Computed values

Q: What does r2SCAN+D3(BJ) give for hexagonal SrPdO3 (space group P63mc, No. 186)?
A: The low-frequency dielectric constant is 15.

Q: What does DFT-PBEsol give for TlK2InCl4 (space group P2/m)?
A: The low-frequency dielectric constant is 14.

Task: estimate the DFT-r2SCAN result for beta-tellurium trioxide (-4.5% biaxial strain in the (11-20) plane, other dimensions held).
Answer: low-frequency dielectric constant 12

Task: estimate the DFT-PBEsol result for monoclinic Ag2ZnSiS2Se2 (space group C2, No. 5) (remark: doubtful).
Answer: low-frequency dielectric constant 11

Q: What does DFT-r2SCAN give for tetragonal RbK3Na4S4 (space group I4mm, No. 107) (+1.8% shear strain between [100] and [001])?
A: The low-frequency dielectric constant is 8.

Task: estimate the DFT-PBEsol result for GaAl2P3 (space group Imm2).
Answer: low-frequency dielectric constant 11

Q: What does r2SCAN+D3(BJ) give for rhombohedral ZnPtO3 (space group R3c, No. 161) (remark: doubtful)?
A: The low-frequency dielectric constant is 14.

Task: estimate the DFT-PBEsol result for cubic CaPdF6 (space group Fm-3m, No. 225).
Answer: low-frequency dielectric constant 5